Simulation summary

[HSE] HfZrO₄ (hafnium zirconate) (Pc, #7), substitutional Y impurity at the Zr site complexed with a substitutional Ta impurity at the Hf site, polar orthorhombic phase, Hf and Zr in alternate (001) planes, charge -1, spin 1/2, about C1 symmetry, nucleus: Zr with 7 O at 2.05 to 2.25 Å, 3.46 Å from the atom with the most spin: net spin on the atom (in its Voronoi cell) = 0.009 electrons, net s spin on the atom (in its PAW sphere) = 0.002 electrons, net d spin on the atom (in its PAW sphere) = 0.006 electrons
[harmonic transition-state theory on RPBE//rev-vdW-DF2] HCOOH* → COOH* + H* on Mo(321) precovered with 9.0 CO/nm², cell cross-section 1.11 nm^2 (remark: the layer rearranges into a higher form than its reference, and a lower one may exist; the layer has a lower arrangement that the search missed; the search may have missed a lower arrangement of the layer): log10 of the backward rate constant in s⁻¹ (300 °C, per site at unit coverages) = 7.0
[rev-vdW-DF2//r²SCAN+rVV10] clean AlN(101̄0) surface, neutral As atom on N's site, periodic surface cell, 1.23 nm² (remark: r2SCAN+rVV10 missed its lab check; includes a rearrangement of the surface): segregation energy from the sixth atomic layer to the third atomic layer (negative if favourable) = -0.56 eV
[DD-r²SCAN] wurtzite AlN (P63mc), B on Al's site next to a vacancy of N, net spin 0 μB at charge +3 and 1 μB at charge +2 (remark: such values missed their lab check): emission width at 0 K (electron capture at charge +3) = 0.55 eV
[DD-PBE0 on HSE06 geometries] monoclinic zirconium(IV) oxide, substitutional Ru impurity at the Zr site, charge -3, spin 1/2, about C1 symmetry, nucleus: Zr with 7 O at 1.98 to 2.30 Å, 3.65 Å from the atom with the most spin (remark: hardly checked against measurements for such a metal; this charge is never the stable one; the isotropic part is numerically unsure by about 3 MHz; the isotropic part lacks core polarization): isotropic ⁹¹Zr hyperfine coupling a = 2.69 MHz
[rev-vdW-DF2] the reaction cyclo[CH(SiI3)CHCHCHCH]* → cyclo[CH(SiI2)CHCHCHCH]* + I* on Co/Si-terminated CoSi2(110) (remark: this method missed its lab check; DFT didn't follow the whole path): activation barrier from the adsorbed reactant = 0.47 eV, energy of the transition state relative to the gas-phase reactant = -1.29 eV
[ωB97M-V/C-PCM//B3LYP-D4] Ge–H bond cleavage in the germanium cluster model GeH₂(GeH₃)-H by NH₂O⁻ in aqueous solution, 3 additional explicit water molecules, 1 M etchant, associative pathway, not the lowest path found (remark: this method missed its lab check; ωB97M-V's barriers for Ge and SiGe are far above those from measured etch rates): Gibbs energy barrier at 25 °C (largest rise from the reactants or any minimum reached first) = 118.7 kJ/mol
[r²SCAN] theta-aluminum(III) oxide, interstitial Pt (Ptᵢ) diffusion, path: the lowest for long-range travel along one line, charge +2 (remark: a rival form or path lies close; not checked against measurements): migration barrier at a hydrostatic volume change of -1.5% = 1.073 eV, migration barrier at a hydrostatic volume change of +1.5% = 1.160 eV, migration barrier at +2% biaxial strain in the (001) plane = 1.381 eV, migration barrier at -1% strain under uniaxial stress along [100] = 1.245 eV, migration barrier at +1% strain under uniaxial stress along [100] = 0.996 eV
[r²SCAN] a-InGaZnO (In:Ga:Zn = 2:1:3), Zn atom (bonded to 4 O; to 5 O without the defect; 3.02 Å from the defect) at an O vacancy (charge +2; the missing O was bonded to 2 In and 2 Zn; nearest metals In at 2.3 Å, In at 2.6 Å, Zn at 2.7 Å, Zn at 3.0 Å and Zn at 3.1 Å) (remark: such values missed their lab check; a learned potential made the glass): quadrupole coupling C_Q of ⁶⁷Zn = -16.1 MHz, field-gradient asymmetry η = 0.41
[r²SCAN+rVV10 on rescaled r²SCAN geometries] HfB₂ (hafnium diboride) (P6/mmm, #191), O bound to the B vacancy, O coordination: 1 B, incl. E_f(V_B) vs. elemental B, O source: O₂ gas (remark: not checked against measurements): solution energy (without zero-point energy) = 1.77 eV, solution energy (with zero-point energy from r2SCAN) = 1.81 eV
[HSE06 ΔSCF on r²SCAN+rVV10 geometries] clean In₀.₅Ga₀.₅As(110), Cl atom (in ClH2Si; bonded to Si) of reacted SiH2Cl2 (split into ClH2Si (on As) and Cl (on Ga)), coverage = 0.69/nm2 (remark: its lab check passed, but had no case like this; the alloy is an ordered stand-in; other products may be lower): core-level Cl 2p3/2 binding energy (from the vacuum level of the adsorbate-free surface, calibrated to one measured line) = 204.83 eV
[PBEsol on r²SCAN geometries] Mo₃Si (trimolybdenum silicide) (Pm3̄n, #223), interstitial In (Inᵢ) diffusion (remark: not checked against measurements): migration barrier (in all three dimensions) = 2.79 eV, solution energy at the highest saddle (against bulk In) = 10.64 eV
[harmonic transition-state theory on RPBE//rev-vdW-DF2] reaction SiH3Cl* → SiH2Cl* + H* on Si-terminated C54-TiSi2(111) precovered with 3.9 (Cp) per nm², cell cross-section 1.82 nm^2 (remark: the layer has a lower arrangement that the search missed; the barrier may be too high, as the path starts above the reactants' lowest state; the path may rise further; only an estimate, as no saddle converged; the reactant is unbound in this method, so this means little): log10 of the forward rate constant in s⁻¹ (200 °C) = -0.3, log10 of the forward rate constant in s⁻¹ (300 °C) = 1.7, log10 of the forward rate constant in s⁻¹ (400 °C) = 3.0
[r²SCAN] tetragonal strontium titanium trioxide, substitutional Mo impurity at the Ti site, total spin moment of 1 μB in the +1 charge state and 2 μB in the 0 charge state (remark: depends on the cell's size; may include a distortion of the host itself; from an extrapolated curve; such values missed their lab check): relaxation energy (charge 0, from the geometry of charge +1) = 0.56 eV, Huang Rhys factor (charge 0, from the geometry of charge +1) = 13
[r²SCAN] TiC (titanium(IV) carbide) (Fm3̄m, #225), Na impurity, chemical-potential range limited by precipitation of the pure elements or by vacancies forming spontaneously, without other compounds as competing phases (remark: not checked against measurements): equilibrium activation energy of diffusion as an interstitial, from its most stable site (Ti-rich) = 3.87 eV, equilibrium activation energy of diffusion as an interstitial, from its most stable site (C-rich) = 4.67 eV
[rev-vdW-DF2] the reaction AlH(CH3)2* → Al(CH3)2* + H* on Al/Ir-terminated IrAl(110) precovered with 15.6 Ir per nm², 1.02 nm² cell (remark: this method missed its lab check on clean surfaces' barriers): energy of the transition state relative to the gas-phase reactant = -2.92 eV